* metal-insulator-metal stack (amorphous Al2O3, Mo(110) electrodes, O excess of 6.2 atoms/nm²), mean line of the regular Mo atoms inside the electrode in a stack: LAK ΔSCF on r2SCAN geometries (remark: one small model of the interface; the stack has a lower, rebuilt form) Fermi-level-referenced Mo 3d5/2 binding energy (calibrated with one measured line) 228.12 eV
* Mo(110)-(2×1) with 0.5 ML of O in threefold hollow sites, surface Mo atom (bonded to O, H and 10 Mo; 1.2 Å below the adsorbate-free surface's top heavy atom; one of 2 alike) beside reacted SiH4 (split into SiH3 (on O) and H (on Mo)), adsorbate coverage of 0.89 per nm²: RPBE ΔSCF on r2SCAN+rVV10 geometries (remark: its lab check passed, but had no case like this; other products may be lower) Mo 3d5/2 XPS peak position on a Fermi-referenced binding-energy scale calibrated with one measured line 228.00 eV, ΔEB(Mo 3d5/2) relative to the substrate line 0.10 eV
* bare Ir(111) slab, Mo atom (bonded to 6 F, and to Ir of the surface) of intact adsorbed MoF6, adsorbate coverage of 0.98 per nm²: r2SCAN ΔSCF on r2SCAN+rVV10 geometries (remark: its lab check passed, but had no case like this; partly dissociated, with a bond stretched by over 18%; its calibration, in a metal, may not carry over; less sure for a transition metal in a compound) Mo 3d5/2 XPS peak position on a Fermi-referenced binding-energy scale calibrated with one measured line 230.88 eV
* clean monoclinic HfO2(001) surface, Mo atom (in ClMoO2; bonded to 2 O and Cl, and to 2 O of the surface) of reacted MoO2Cl2 (split into ClMoO2 (on Hf and O) and Cl (on Hf)), adsorbate coverage of 0.95 per nm²: PBEsol ΔSCF on r2SCAN+rVV10 geometries (remark: its lab check passed, but had no case like this; the surface is metastable, as it has a lower form; its calibration, in a metal, may not carry over; other products may be lower; less sure, as electrons probably drifted into a level that the hole pulls down; functionals disagree widely; less sure for a transition metal in a compound) Mo 3d5/2 BE (vs. E_vac of the adsorbate-free surface, one-point calibration to experiment) 237.47 eV